First-principles data

* CrB-type TaB(150) slab: DFT-r2SCAN γ_surf 3.68 J m⁻²
* Sb8S3 (R-3m): r2SCAN+rVV10 cell volume per atom 27.8 Å³ per atom
* KMnI3 (potassium manganese iodide) (No. 14): DFT-HSE06 total magnetic moment per atom 0.00 μB/atom
* ScIr2O6 (scandium iridium oxide) (No. 162): DFT-r2SCAN cell volume per atom 11.3 Å³ per atom
* RhAs2 (rhodium arsenide) (No. 14): DFT-r2SCAN heat of formation -0.57 eV/atom
* Heusler ScCo2Sn: DFT-r2SCAN heat of formation -0.36 eV/atom
* HfV3O9 (hafnium vanadium oxide) (No. 5): r2SCAN+U ρ 4.49 g/cc, ΔE vs. competing phases 70 meV/atom
* Rb2CoF4 (rubidium cobalt fluoride) (No. 139): DFT-r2SCAN cell volume per atom 16.7 Å³ per atom
* cubic PbZrO3 (No. 221): DFT-HSE06 total magnetic moment per atom 0.00 μB/atom
* α-ThSi2-type LaGe2, compare: elements: DFT-PBEsol PBEsol equilibrium volume 23.28 Å³ per atom, PBEsol formation enthalpy ΔH_f at 0 K -0.735 eV/atom
* Fe6Si2B(10-10) slab (No. 189): DFT-r2SCAN γ_surf 2.26 J m⁻²
* Ba3SrN2F2 (No. 8): DFT-r2SCAN bulk elastic modulus 52 GPa